Computed values

AgSiTe2 (P21/c) by r2SCAN+rVV10 -> density 5.50 g/cc, energy above the convex hull of competing phases 7 meV atom⁻¹, cohesion energy 3.33 eV per atom
B1 yttrium nitride(100) slab by r2SCAN -> IP 3.33 eV
Li3ScP2(0001) slab (P-3m1) by r2SCAN -> IP 2.93 eV
ordered Mg0.25Hg0.75Te(210) slab (P-43m) by r2SCAN+rVV10 -> E_surf 0.30 J m-2
Zn3FeO4 (Cm) by r2SCAN+U -> site magnetic moment (max.) 3.26 Bohr magnetons, magnetization 0.00 T, ferromagnetic stabilization energy relative to the lowest competing magnetic order -77 meV per magnetic atom
BaZn2MoN4 (Pmn21) by r2SCAN -> density 5.96 g/cc, cohesion energy 4.27 eV per atom
Cr3N2 (I4/mmm) by r2SCAN+rVV10 -> magnetic moment 0.40 Bohr magnetons per atom
tungsten diselenide (WSe2) (Pnma) by r2SCAN -> density 8.38 g/cc, energy above the convex hull of competing phases 88 meV atom⁻¹, cohesion energy 4.87 eV per atom, N(E_F) 0.08 per eV per atom; vs experimental value: WSe2 (P63/mmc): density 9.2 g/cm³, cohesive energy 5.13 eV per atom (heats of formation)
BaLaCoGa6 (F-43m), double counting: fixed, bands: r2scan, kelvin: 600 by r2SCAN+DMFT at 600 K with a fixed double counting -> spectral weight on magnetic ions normalised to the total at the poorer edge of the DMFT energy gap, assigned 0 if there is no gap or a broad band sets it 0.00 %
ordered In0.2Al0.8N (I-4) by HSE06 -> magnetic moment 0.00 Bohr magnetons per atom
CsZr3F13 (R-3m) by r2SCAN+rVV10 -> bulk modulus B 44 GPa
Cs3NiF7 (P4/mbm) by r2SCAN+U -> E_form -2.51 eV per atom
Cu3GaTe4 (I-42m), (001) surface by r2SCAN+rVV10 -> E_surf 0.51 J m-2
BaSn2O5 (Pbam) by r2SCAN -> density 6.31 g/cc, energy above the convex hull of competing phases 58 meV atom⁻¹, cohesion energy 5.03 eV per atom
CuSn2O3 (Pm) by r2SCAN+rVV10 -> average volume per atom 13.4 Å³ per atom
LaCoNi4 (Cmmm) by r2SCAN -> average volume per atom 14.2 Å³ per atom